Relaxed structures from a DFT study of one HF molecule on free-standing monolayer h-BN with a 16-atom hole (four rings, fused as in pyrene) whose 10 rim atoms each carry one H; the relaxed defect's two sides differ

They can include metastable forms, forms that only their symmetry keeps from distorting, and reference structures, such as a clean host or a free molecule. Many lattices were held, and may come from another functional. Learned potentials proposed many of the starting structures, and made any amorphous part.

A sheet (56 B, 1 F, 11 H and 56 N atoms), relaxed in r2SCAN+rVV10:
124
Lattice="19.9864 0 0 -9.9932 17.3087 0 0 0 14" pbc="T T F"
H 16.617 1.943 6.81
H 16.454 0.103 6.943
N 14.362 1.81 6.917
B 15.585 2.541 6.867
H 0.62 3.004 6.944
H 18.119 3.01 6.857
N -1.869 4.017 6.881
N 15.606 3.966 6.886
B -0.624 4.702 6.935
B 14.36 4.692 6.931
B 16.867 4.69 6.897
N -3.125 6.135 6.939
B 11.867 0.36 7.011
B 14.367 0.358 6.955
N 11.865 1.805 6.994
B 10.619 2.525 7.023
B 13.11 2.527 6.954
N 0.621 4.012 6.959
N 10.618 3.968 7.02
N 13.113 3.969 6.952
B 1.87 4.683 7.02
B 9.371 4.689 7.049
B 11.865 4.689 6.992
N -0.624 6.146 6.972
N 1.876 6.13 7.036
N 11.866 6.131 7.008
N 14.363 6.133 6.96
B 10.618 6.849 7.042
B -1.874 6.857 6.972
B 0.626 6.855 7.017
B 13.116 6.851 6.998
B 15.615 6.853 6.966
N -4.373 8.296 7.005
N -1.875 8.3 7.011
N 0.626 8.298 7.044
N 13.116 8.292 7.03
B -3.123 9.017 7.023
B -0.624 9.017 7.041
B 14.366 9.015 7.035
N 4.356 14.776 7.045
N 6.825 14.768 7.048
H 7.683 15.296 7.034
B 3.117 15.504 7.035
B 5.605 15.5 7.018
N 0.623 16.949 7.046
N 3.119 16.949 6.997
N 5.581 16.92 6.964
F 9.188 17.037 6.996
B 4.387 0.379 7.124
B 6.874 0.365 7.102
B 9.37 0.362 7.063
N 4.386 1.81 7.107
N 6.878 1.807 7.094
N 9.371 1.805 7.055
H 2.136 1.886 7.092
B 3.145 2.526 7.087
B 5.638 2.534 7.098
B 8.127 2.527 7.074
N 3.128 3.954 7.062
N 5.627 3.971 7.09
N 8.123 3.969 7.071
B 4.375 4.688 7.078
B 6.876 4.692 7.083
N 4.374 6.129 7.079
N 6.872 6.132 7.084
N 9.369 6.131 7.056
B 3.122 6.851 7.068
B 5.621 6.851 7.088
B 8.12 6.851 7.076
N 3.124 8.294 7.082
N 5.622 8.294 7.096
N 8.119 8.292 7.087
N 10.618 8.291 7.063
B 1.874 9.016 7.074
B 4.371 9.015 7.096
B 6.87 9.015 7.097
B 9.368 9.008 7.086
B 11.869 9.007 7.063
N 11.868 10.45 7.095
N -5.623 10.458 7.071
N -3.124 10.459 7.057
N -0.625 10.459 7.067
N 1.873 10.457 7.089
N 4.373 10.457 7.103
N 6.873 10.458 7.104
N 9.368 10.451 7.106
B -4.371 11.178 7.078
B -1.874 11.18 7.071
B 0.624 11.179 7.082
B 3.121 11.178 7.096
B 5.62 11.181 7.104
B 8.12 11.175 7.111
B 10.619 11.156 7.116
B 13.115 11.174 7.1
N -6.882 12.623 7.133
N -4.371 12.617 7.104
N -1.874 12.622 7.089
N 0.622 12.621 7.087
N 3.119 12.618 7.089
N 5.622 12.62 7.096
N 8.132 12.625 7.121
N 10.62 12.605 7.149
B -5.617 13.343 7.13
B -3.123 13.343 7.101
B -0.625 13.343 7.087
B 1.871 13.342 7.081
B 4.367 13.34 7.078
B 6.869 13.352 7.091
N -5.574 14.759 7.147
N -3.118 14.787 7.109
N -0.626 14.786 7.083
N 1.868 14.784 7.062
B -4.369 15.506 7.127
B -1.872 15.507 7.093
B 0.623 15.506 7.064
H 9.731 16.277 7.064
N -4.378 16.959 7.122
N -1.874 16.951 7.089
H -6.665 17.131 7.135
B 9.378 13.308 7.154
B 11.862 13.319 7.159
H -8.175 14.517 7.187
H 9.427 14.508 7.19
H -6.443 15.266 7.161

A sheet (56 B, 1 F, 11 H and 56 N atoms), relaxed in r2SCAN+rVV10:
124
Lattice="19.9864 0 0 -9.9932 17.3087 0 0 0 14" pbc="T T F"
H 0.622 3.008 6.7
H 18.119 3.01 6.725
N 0.622 4.016 6.729
N 4.388 1.81 6.843
H 2.139 1.887 6.761
B 3.148 2.527 6.796
N -1.87 4.018 6.75
N 3.13 3.955 6.8
B -0.624 4.703 6.761
B 1.872 4.686 6.784
B 16.867 4.688 6.829
N -0.623 6.147 6.818
N 1.878 6.132 6.834
B 0.627 6.857 6.849
B 4.388 0.379 6.874
B 6.874 0.364 6.933
N 6.879 1.806 6.909
H 16.622 1.94 6.922
B 5.64 2.534 6.875
B 8.128 2.527 6.928
B 15.589 2.539 6.933
N 5.629 3.971 6.875
N 8.124 3.969 6.927
N 13.115 3.968 6.945
N 15.609 3.964 6.881
B 4.377 4.689 6.852
B 6.877 4.692 6.913
B 9.372 4.688 6.949
B 14.362 4.691 6.916
N -3.124 6.134 6.864
N 4.375 6.13 6.886
N 6.873 6.132 6.939
N 14.365 6.131 6.923
B -1.873 6.857 6.862
B 3.123 6.852 6.884
B 5.622 6.852 6.937
B 15.616 6.852 6.912
N -4.372 8.295 6.949
N -1.874 8.299 6.91
N 0.627 8.299 6.904
N 3.125 8.294 6.936
B -3.122 9.017 6.948
B -0.624 9.017 6.926
B 1.875 9.016 6.943
N -4.378 16.959 6.931
H -6.664 17.13 6.851
B 9.371 0.361 6.97
B 11.868 0.359 7.011
N 9.372 1.804 6.953
N 11.867 1.804 6.986
N 14.366 1.81 6.998
B 10.621 2.524 6.963
B 13.113 2.526 6.976
N 10.619 3.967 6.953
B 11.867 4.688 6.953
N 9.37 6.13 6.968
N 11.868 6.13 6.962
B 10.619 6.848 6.985
B 13.118 6.849 6.959
B 8.121 6.85 6.977
N 5.623 8.293 6.987
N 8.12 8.291 7.022
N 10.619 8.29 7.025
N 13.117 8.291 6.992
B 4.372 9.015 6.989
B 6.871 9.014 7.035
B 11.87 9.006 7.033
B 14.367 9.014 6.991
N -5.623 10.457 7.027
N -3.124 10.458 6.984
N -0.625 10.459 6.968
N 1.874 10.457 6.991
N 4.373 10.456 7.042
B -4.37 11.178 7.017
B -1.873 11.18 6.986
B 0.624 11.179 6.993
B 3.122 11.177 7.035
N -4.371 12.617 7.033
N -1.874 12.622 7.003
N 0.623 12.62 7.018
B -3.123 13.343 7.01
B -0.625 13.342 7.008
B 1.872 13.341 7.046
N -5.574 14.759 7.03
N -3.119 14.787 6.992
N -0.626 14.785 7.003
N 1.868 14.783 7.049
H -6.444 15.267 7.034
B -4.369 15.506 6.983
B -1.872 15.506 6.984
B 0.623 15.505 7.016
N 0.624 16.949 6.999
N -1.873 16.951 6.963
B 14.369 0.358 7.069
B 9.369 9.006 7.053
N 9.369 10.449 7.109
N 11.869 10.448 7.079
N 6.873 10.456 7.092
B 5.621 11.179 7.095
B 8.12 11.172 7.134
B 10.62 11.154 7.125
B 13.116 11.173 7.072
N -6.881 12.622 7.104
N 3.12 12.617 7.069
N 5.622 12.618 7.142
B -5.618 13.343 7.059
B 4.367 13.339 7.116
N 4.355 14.776 7.127
B 3.117 15.504 7.078
H 9.731 16.274 7.078
N 3.12 16.949 7.054
F 9.175 17.028 7.052
H 16.454 0.104 7.166
N 8.132 12.621 7.195
N 10.621 12.602 7.185
B 6.868 13.349 7.193
B 9.379 13.304 7.231
B 11.862 13.317 7.173
H -8.174 14.514 7.219
N 6.823 14.766 7.225
B 5.604 15.499 7.172
N 5.581 16.92 7.152
H 9.428 14.502 7.3
H 7.681 15.294 7.251

A sheet (56 B, 1 F, 11 H and 56 N atoms), relaxed in r2SCAN+rVV10:
124
Lattice="19.9864 0 0 -9.9932 17.3087 0 0 0 14" pbc="T T F"
F 7.441 15.059 5.55
H 7.173 14.935 6.456
H 2.148 1.898 7.736
H 0.631 3.023 7.662
H 18.117 3.025 7.735
N 0.627 4.03 7.711
B 3.156 2.537 7.797
N -1.867 4.031 7.782
N 3.137 3.966 7.807
B -0.619 4.715 7.777
B 1.879 4.697 7.785
B 4.393 0.386 7.912
N 4.394 1.819 7.869
B 5.645 2.542 7.93
N 5.634 3.98 7.931
B 4.383 4.698 7.886
B 16.872 4.699 7.909
N 1.884 6.143 7.854
N 4.381 6.139 7.927
N -0.618 6.158 7.859
B -1.868 6.868 7.93
B 0.633 6.867 7.883
B 3.13 6.861 7.918
N 0.633 8.309 7.949
H -6.656 17.136 7.867
B 6.878 0.373 8.022
N 6.884 1.815 7.993
B 8.132 2.535 8.036
N 8.129 3.977 8.036
N 15.615 3.973 7.999
B 6.882 4.7 7.996
B 14.368 4.7 8.049
N -3.119 6.144 7.954
N 6.879 6.14 8.025
B 5.628 6.86 8.001
B 15.622 6.862 8.025
N -1.869 8.309 7.988
N 3.131 8.303 7.978
B -3.117 9.026 8.05
B -0.618 9.027 7.991
B 1.881 9.026 7.988
B 4.378 9.022 8.043
N -0.619 10.469 8.041
N 1.881 10.467 8.041
N -4.374 16.967 8.007
B 9.374 0.37 8.093
N 9.377 1.813 8.082
N 11.872 1.813 8.136
H 16.63 1.952 8.07
B 10.624 2.533 8.106
B 13.117 2.536 8.127
B 15.594 2.55 8.072
N 10.624 3.975 8.102
N 13.121 3.976 8.095
B 9.377 4.696 8.08
B 11.872 4.697 8.103
N 9.375 6.137 8.102
N 11.873 6.138 8.112
N 14.37 6.14 8.052
B 8.127 6.858 8.088
B 10.624 6.856 8.129
B 13.123 6.859 8.101
N -4.367 8.304 8.067
N 5.629 8.301 8.054
N 8.125 8.298 8.135
N 13.123 8.299 8.136
B 6.876 9.02 8.125
B 14.372 9.023 8.124
N -3.118 10.467 8.093
N 4.38 10.464 8.1
B -4.365 11.187 8.142
B -1.868 11.189 8.08
B 0.63 11.188 8.057
B 3.129 11.185 8.089
N -1.869 12.631 8.103
N 0.63 12.63 8.094
N 3.128 12.627 8.129
B 1.878 13.35 8.123
B -3.119 13.352 8.121
B -0.62 13.351 8.102
N -5.571 14.768 8.15
N -3.115 14.796 8.097
N -0.62 14.794 8.109
N 1.875 14.792 8.148
B -4.367 15.515 8.082
B -1.868 15.515 8.091
B 0.628 15.514 8.128
N -1.869 16.959 8.071
N 0.629 16.958 8.127
B 11.871 0.369 8.15
B 14.369 0.369 8.213
N 14.372 1.819 8.151
N 10.624 8.297 8.17
B 9.374 9.014 8.186
B 11.875 9.015 8.182
N -5.617 10.465 8.165
N 6.878 10.462 8.186
N 11.874 10.456 8.235
B 5.627 11.182 8.164
B 13.121 11.183 8.222
N -4.367 12.626 8.158
N 5.629 12.624 8.204
B 4.374 13.346 8.177
B -5.615 13.351 8.194
N 4.365 14.785 8.207
N 6.84 14.773 8.206
H -6.443 15.272 8.153
B 3.121 15.513 8.183
B 5.606 15.512 8.249
N 3.124 16.957 8.189
H 16.449 0.125 8.285
N 9.374 10.455 8.25
B 8.127 11.177 8.254
B 10.624 11.164 8.279
N -6.876 12.629 8.258
N 8.136 12.626 8.319
N 10.624 12.61 8.349
B 6.878 13.337 8.26
B 11.866 13.327 8.342
N 5.585 16.928 8.289
B 9.385 13.324 8.376
H -8.166 14.52 8.405
H 9.429 14.517 8.45
H 7.705 15.263 8.39
